First-principles data

[HSE06] BaPtAuBi2 [P21/m], (010) surface, 9.8 Å film: electron work function = 3.7 eV
[MGGAC] Ta3Al2 [P4/mbm], (100) surface, 17.3 Å thick layer: electron work function = 4.4 eV
[HSE06] SrPdAgAs2 [P4/nmm], (100) surface, 6.6 Å thick layer: electron work function = 4.4 eV
[GGA-PBEsol] MgPtIn [I4mm], (100) surface, 12.1 Å film: electron work function = 4.0 eV
[HSE06] TaSi2C3 [Cmc21], (110) surface, 14.8 Å thick layer: electron work function = 3.4 eV
[r2SCAN+SOC] La3AuZn2 [P4/mmm], (110) surface, 5.3 Å thick layer: electron work function = 2.8 eV
[HSE06] Pu [Fddd], (010) surface, 9.7 Å film: electron work function = 3.1 eV
[GGA-PBEsol] ordered TiGe0.5Si1.5 [Pmm2], (110) surface, 4.5 Å thick layer: electron work function = 4.0 eV
[rev-vdW-DF2] LaHg2 [P6/mmm], (11-20) surface, 10.0 Å thick layer: electron work function = 4.0 eV
[TASK] MgMnRhPt [F-43m], (110) surface, 6.5 Å film: electron work function = 4.1 eV
[WC] LaPd2Ga2 [P4/nmm], (100) surface, 8.8 Å thick layer: electron work function = 3.7 eV
[rVV10] UCu2As2 [P-3m1], (11-20) surface, 4.0 Å film: electron work function = 4.2 eV